First-principles data

MnTeO3 (Pnma)
functional: DFT-PBEsol
largest atomic magnetic moment: 3.97 μ_B
net magnetization: 0.00 T
FM stabilisation energy against the most favourable competing order: -81 meV per magnetic atom

KNaRbSb (P63mc)
functional: HSEsol
E_form: -0.5 eV/atom

Br3RbTl (P-1)
functional: r2SCAN+rVV10
E_hull (compound itself excluded from the hull): 89 meV atom⁻¹

Au2GaKZn2 (Cmmm)
functional: DFT-r2SCAN
V/N: 20 Å3/atom

NiPbY (Pnma)
functional: DFT-r2SCAN
ρ: 9.31 g/cc
energy of cohesion: 4.37 eV/atom
density of states at the Fermi energy: 0.495 per eV per atom

CsCl-type LaTl
functional: DFT-r2SCAN
E_form: -0.5 eV/atom

perovskite ytterbium chromite
functional: DFT-r2SCAN
V/N: 11 Å3/atom

Li2Al2SeSCl4 (C2)
functional: an optimally tuned hybrid (PBE-based)
short-range HFX fraction α_SR (tuned): 42.9 %
Wannier spread Ω of the orbital used for tuning: 2.03 Å²

Ba3CuO5Sr (Pmmn)
functional: DFT-r2SCAN
ρ: 5.93 g/cc
E_hull (compound itself excluded from the hull): 22 meV atom⁻¹
energy of cohesion: 5.04 eV/atom

K5O3Rb (P4/nmm)
functional: DFT-r2SCAN
V/N: 22 Å3/atom

As2Hg (C2/m)
functional: rev-vdW-DF2
E_form: 0.0 eV/atom

bismuth uranate (P-3m1)
functional: DFT-r2SCAN
V/N: 14 Å3/atom